one-shot HSE06 on r2SCAN+rVV10 orbitals and geometries gives an unsupported 6-cation-layer (100) slab cleaved from ferroelectric o-ZrO₂ (Pca21) (polar axis [001], bare (1×2) slab, 1 Be on Zr sites and 1 oxygen vacancy per 51 Å², dopants in the 2nd cation layer) (remark: not checked against measurements) a ΔE_sol per Be, B4 BeO → m-ZrO₂ of 1.332 eV per Be.